DFT results

In2GaAlP4 in I-42m, carriers: electrons | a model fitted to full electron-phonon transport (PBEsol, on bands fitted to HSE06's) (remark: not converged) | peak directionally averaged thermoelectric power factor for electrons, predicted by a model fit to full matrix elements 14 μW/(cm K²)
NaCaCu2H6 in Fm-3m, cubic | r2SCAN meta-GGA | shear modulus 47 GPa | E 118 GPa
MoO3 in P2/c, monoclinic | r2SCAN meta-GGA | formation energy per atom -2.07 eV per atom; vs expt.: MoO3 (Pnma): formation enthalpy -746.1 kJ/mol (298 K)
Ba16CuZn3Ga4N16 in Pmmm, (110) surface | r2SCAN+rVV10 | surface energy γ 0.56 J/m^2
(NO2)NbF6 in Cmmm | BSE on r2SCAN | linear dichroism at the O 1s absorption edge 11.50 Mb | BSE depth of the lowest-energy O K-edge XAS peak below the CBM 7.9 eV
LuZn2Hf2F15 in R3c, rhombohedral | PBE0 | average volume per atom 16.7 A^3/atom
Mg2SeS in R-3m, rhombohedral, temperature: 300, mass of: S, mass: 79.0 | Boltzmann equation in r2SCAN+rVV10, with S's mass set to 79 | wave-like tunneling fraction of the lattice thermal conductivity at room temperature from the Boltzmann transport equation in r2SCAN with the mass of one element altered 2.85 % | 4-phonon to total scattering rate ratio τ_4ph⁻¹/τ_tot⁻¹ for heat-carrying modes with one element's mass rescaled (phonon BTE, r2SCAN, 300 K) 11.2 % | phonon mean free path at 50% cumulative lattice thermal conductivity at room temperature (BTE, r2SCAN, one element's mass changed) 19.4 nm | lattice thermal conductivity along the a axis at room temperature from the Boltzmann transport equation in r2SCAN with the atomic mass of one element changed 6.84 W/mK | b-direction κph at room temperature from the Peierls–Boltzmann equation at the r²SCAN level, with one element assigned a different atomic mass 6.84 W/mK | κph ∥ c (300 K, phonon BTE, DFT-r2SCAN, modified mass for one element) 8.39 W/mK
Ag2ZnSiTe4 in I-4, tetragonal | r2SCAN meta-GGA | theoretical minimum vertical gap between the valence and conduction bands 1.08 eV